MgZrIrCo (F-43m) by PBEsol+DMFT => maximum PM-phase persistent d-shell moment 0.231 μB, largest equal-time local magnetic moment of any d shell 1.430 μB, m*/m_band 1.446
Y3Ni2Zn3 (P-62m) by PBEsol+DMFT => maximum PM-phase persistent d-shell moment 0.027 μB, largest equal-time local magnetic moment of any d shell 0.979 μB, m*/m_band 1.050
VAl12 (Im-3) by PBEsol+DMFT => maximum PM-phase persistent d-shell moment 0.594 μB, largest equal-time local magnetic moment of any d shell 1.969 μB, m*/m_band 1.215
NbAu6Ag (C2/m) by PBEsol+DMFT => maximum PM-phase persistent d-shell moment 0.318 μB, largest equal-time local magnetic moment of any d shell 1.835 μB, m*/m_band 1.139